DFT results

At the r2SCAN level, GaSbTi$_{6}$ (Pm$\bar{3}$) shows a net magnetization of 0.00 Bohr magnetons per atom.

At the r2SCAN+rVV10 level, NiZr2Te4 (Cm) shows a net magnetization of 0.00 Bohr magnetons per atom.

According to r2SCAN, CuCdAlS3 (Cm) has a net magnetization of 0.00 Bohr magnetons per atom.

At the r2SCAN+U+rVV10 level, CaMo$_{2}$O$_{4}$ (Fd$\bar{3}$m) shows a net magnetization of 0.00 Bohr magnetons per atom.

According to r2SCAN, Ge$_{2}$MgNi$_{3}$ (P6$_{3}$/mmc) has a net magnetization of 0.00 Bohr magnetons per atom.

According to HSE06, In3AlN4 (Cm) has a net magnetization of 0.00 Bohr magnetons per atom.

According to r2SCAN, Ca2Ru2O7 (Fd-3m) has a net magnetization of 0.00 Bohr magnetons per atom.

At the r2SCAN level, Ga$_{3}$YZr (Cmcm) shows a net magnetization of 0.00 Bohr magnetons per atom.

At the r2SCAN level, Ca$_{2}$PbSnTe$_{4}$ (P4/mmm) shows a net magnetization of 0.00 Bohr magnetons per atom.

According to PBEsol, GaNV$_{2}$ MAX phase has a net magnetization of 0.00 Bohr magnetons per atom.

At the r2SCAN level, AlCu$_{4}$Y (Cmmm) shows a net magnetization of 0.00 Bohr magnetons per atom.

At the r2SCAN+rVV10 level, beta-silicon nitride shows a net magnetization of 0.00 Bohr magnetons per atom.